With HSE06, we obtain for a substitutional hafnium impurity at the aluminum site (Hf_Al) in aluminum nitride (charge 0, spin 1/2, about Cs symmetry, nucleus: Al with 4 N at 1.87 to 1.89 Å, 3.26 Å from the atom with the most spin) an e²qQ/h of ²⁷Al of 1.43 MHz, a ηQ of 0.30, a spin density integrated over the atom's Voronoi cell of 0.010 electrons, a Ns↑ − Ns↓ in the atom's PAW sphere of 0.004 electrons, a l = 1 component of the spin population in the atom's PAW sphere of 0.004 electrons and a d contribution to the site's PAW-sphere spin magnetisation of 0.001 electrons.
Calculations on a carbon–zirconium defect pair (C_Al–Zr_Al) in alpha-alumina (charge +1, spin 1/2, about C3 symmetry, nucleus: Al with 6 O at 1.84 to 1.96 Å, 2.96 Å from the atom with the most spin, mean of 3 alike) with r²SCAN on HSE06 geometries (remark: this charge is never the stable one) yield an e²qQ/h of ²⁷Al of 5.24 MHz and a spin density integrated over the atom's Voronoi cell of 0.003 electrons.